DFT results

With DFT (PBE), we obtain for the (10-10) surface of MgZnSe2 (space group P63mc) (7.2 Å film) an average nearest-neighbor distance of 2.457 Å, a slab thickness between the outermost nuclei of 6.970 Å and a minimum atomic pair distance r<sub>min</sub> of 2.349 Å.
With DFT (PBEsol), we obtain for the (11-20) surface plane of magnesium cadmium selenide MgCdSe<sub>2</sub> (space group R-3m) (t<sub>film</sub> = 5.9 Å) an average nearest-neighbor distance of 2.696 Å, a slab thickness between the outermost nuclei of 3.941 Å and a minimum atomic pair distance r<sub>min</sub> of 2.586 Å.
With DFT (PBEsol), we obtain for the (100) surface plane of indium aluminum nitride In<sub>2</sub>AlN<sub>3</sub> (space group Cmc2<sub>1</sub>) (t<sub>film</sub> = 5.1 Å) an average nearest-neighbor distance of 1.966 Å, a slab thickness between the outermost nuclei of 3.207 Å and a minimum atomic pair distance r<sub>min</sub> of 1.909 Å.
With DFT (PBE), we obtain for the α-Co(10-10) surface (t<sub>film</sub> = 6.5 Å) an average nearest-neighbor distance of 2.435 Å, a slab thickness between the outermost nuclei of 4.874 Å and a minimum atomic pair distance r<sub>min</sub> of 2.428 Å.
Calculations on the NaTl-type ZnLi(111) surface (t<sub>film</sub> = 7.0 Å) with DFT (PBEsol) yield an average nearest-neighbor distance of 2.544 Å, a slab thickness between the outermost nuclei of 6.338 Å and a minimum atomic pair distance r<sub>min</sub> of 2.520 Å.
With DFT (PBE), we obtain for the (110) surface plane of tungsten aluminum silicide W<sub>2</sub>AlSi<sub>3</sub> (space group P4mm) (t<sub>film</sub> = 6.9 Å) an average nearest-neighbor distance of 2.579 Å, a slab thickness between the outermost nuclei of 4.677 Å and a minimum atomic pair distance r<sub>min</sub> of 2.490 Å.
With DFT (PBEsol), we obtain for the orthorhombic PtSi(010) surface (t<sub>film</sub> = 3.6 Å) an average nearest-neighbor distance of 2.424 Å, a slab thickness between the outermost nuclei of 2.626 Å and a minimum atomic pair distance r<sub>min</sub> of 2.424 Å.
With DFT (PBEsol), we obtain for the (0001) surface of ilmenite-type LiNbO3 (space group R-3) (18.9 Å film) an average nearest-neighbor distance of 1.924 Å, a slab thickness between the outermost nuclei of 17.14 Å and a minimum atomic pair distance r<sub>min</sub> of 1.880 Å.
With DFT (PBEsol), we obtain for the Ge<sub>2</sub>SiN<sub>4</sub>(010) surface (space group P2<sub>1</sub>/m) (t<sub>film</sub> = 7.6 Å) an average nearest-neighbor distance of 1.752 Å, a slab thickness between the outermost nuclei of 6.707 Å and a minimum atomic pair distance r<sub>min</sub> of 1.629 Å.
Calculations on the SnMg<sub>2</sub>SiN<sub>4</sub>(100) surface (space group I-4) (t<sub>film</sub> = 7.1 Å) with DFT (PBEsol) yield an average nearest-neighbor distance of 1.855 Å, a slab thickness between the outermost nuclei of 6.360 Å and a minimum atomic pair distance r<sub>min</sub> of 1.711 Å.
With DFT (PBE), we obtain for the (110) surface plane of TaNb<sub>3</sub> intermetallic (space group Fm-3m) (t<sub>film</sub> = 9.4 Å) an average nearest-neighbor distance of 2.774 Å, a slab thickness between the outermost nuclei of 6.846 Å and a minimum atomic pair distance r<sub>min</sub> of 2.763 Å.
Calculations on the SrSiN<sub>2</sub>(010) surface (space group P2<sub>1</sub>/c) (t<sub>film</sub> = 10.9 Å) with DFT (PBEsol) yield an average nearest-neighbor distance of 1.907 Å, a slab thickness between the outermost nuclei of 9.429 Å and a minimum atomic pair distance r<sub>min</sub> of 1.639 Å.